| Compound | Symmetry | System | Theory | Strain perpendicular to the (0001) plane [%] |
|---|---|---|---|---|
| Y3Sc2InN6 | P3m1 | under biaxial strain of -0.5% in the (0001) plane | GGA-PBE | 0.248 |